[PBEsol] HfTiV2O8 (space group C222): N(E) within ~0.4 eV of EF = 0.430 states/eV per atom, spin polarisation of the electronic states near the Fermi level = 89.24 %, largest local spin magnetic moment μ_spin = 0.956 μB
[rev-vdW-DF2] SnWO5 (space group Pmma), -2.4% biaxial strain in the (001) plane, other dimensions held: N(E) within ~0.4 eV of EF = 0.158 states/eV per atom, mean in-plane stress (negative in compression) = -8.518 GPa
[PW91] TaTi5C4Si2 (space group P-3m1): N(E) within ~0.4 eV of EF = 0.303 states/eV per atom
[AM05] Nb3Mo3CN5 (space group P4mm): N(E) within ~0.4 eV of EF = 0.427 states/eV per atom